Simulation summary

Formula  Symmetry  Theory  K0 [GPa]
Sb4AsTe4Br  Cm  MACE-MPA-0+D3(BJ) (machine-learned potential)  33
TiV2C3  Immm  GFN1-xTB (tight binding)  239
monoclinic Ni₃Al₄  C2/m  EAM (force field)  135
monoclinic Hf₂ZrSnO₈  Cm  DFT (PBE)  168